DFT results

crystal, space group, system, functional, remark, result
Ti3V2Os3, R-3m, (12-32) surface, DFT-r2SCAN, -, surface energy γ 3.18 J/m²
La2Pd3Ge, R-3m, -, DFT-r2SCAN, -, K_0 108 GPa
triclinic LaMnFeCrN4, No. 1, -, DFT-r2SCAN, -, calculated density 5.96 g/cm³; E_compound − E_competing phases 87 meV atom⁻¹; cohesive energy of the solid 5.09 eV atom⁻¹; density of states at the Fermi energy 0.13 per eV per atom
cubic MgZn3O4, No. 221, -, DFT-r2SCAN, -, K_0 186 GPa
monoclinic Sc2RhO5, No. 15, -, DFT-r2SCAN, -, calculated band gap 0.19 eV
tetragonal CuCdO2, No. 123, -, r2SCAN+U, -, calculated density 7.52 g/cm³; E_compound − E_competing phases 127 meV atom⁻¹
monoclinic Ta5C3, No. 8, -, DFT-r2SCAN, -, volume 13.2 A^3/atom
half-Heusler CaAuBi, -, -, r2SCAN+rVV10, -, magnetization M 0.00 μB per atom
rhombohedral Co11Ni2Ga3, No. 166, -, DFT-r2SCAN, -, magnetization M 1.31 μB per atom
triclinic Ag5PO4, No. 2, -, r2SCAN+rVV10, -, calculated density 7.46 g/cm³; E_compound − E_competing phases 21 meV atom⁻¹; cohesive energy of the solid 4.06 eV atom⁻¹; density of states at the Fermi energy 0.06 per eV per atom
MoSi2-type FeAl2, -, -, DFT-r2SCAN, -, relative gain in the moments on expanding the lattice by 1% in volume 6.83 %
monoclinic Fe2VO5, No. 15, -, r2SCAN+U, -, volume 12.3 A^3/atom
AuSb2O6, P-1, -, r2SCAN+rVV10, -, formation energy from the elements -1.14 eV atom⁻¹
orthorhombic YFeGe, No. 63, -, DFT-r2SCAN, -, magnetization M 0.00 μB per atom
triclinic IrWSe5, No. 2, -, r2SCAN+rVV10, -, formation energy from the elements -0.39 eV atom⁻¹
AgGa6As9, F-43m, -, r2SCAN+rVV10, -, formation energy from the elements -0.20 eV atom⁻¹
tetragonal W4Si, No. 87, -, DFT-r2SCAN, -, magnetization M 0.00 μB per atom
trigonal Ti13Ga3B20, No. 164, -, DFT-r2SCAN, -, volume 9.9 A^3/atom
orthorhombic SrMo2O7, No. 36, -, DFT-r2SCAN, -, calculated density 4.80 g/cm³; E_compound − E_competing phases 141 meV atom⁻¹; cohesive energy of the solid 5.64 eV atom⁻¹
monoclinic BiSe2, No. 12, -, r2SCAN+D4, -, G 9 GPa; Young's modulus E 25 GPa
monoclinic CaCoC, No. 14, -, DFT-r2SCAN, not an altermagnet, maximum spin polarization of the current over all directions 0.00 %; largest altermagnetic splitting between spin-up and spin-down bands 0.00 eV; average altermagnetic spin splitting 0.000 eV
monoclinic YMoAlC, No. 12, -, DFT-r2SCAN, -, calculated density 5.73 g/cm³; E_compound − E_competing phases 107 meV atom⁻¹; cohesive energy of the solid 5.60 eV atom⁻¹; density of states at the Fermi energy 0.39 per eV per atom
orthorhombic V2MoO7, No. 69, -, r2SCAN+U+rVV10, -, magnetization M 0.00 μB per atom
tetragonal HgBeTe2, No. 122, -, r2SCAN's harmonic phonons, -, "zero-point correction to E_g from r2SCAN phonons, excluding lattice expansion -63 meV; band gap renormalization at 300 K (fixed lattice, r2SCAN phonons) -163 meV"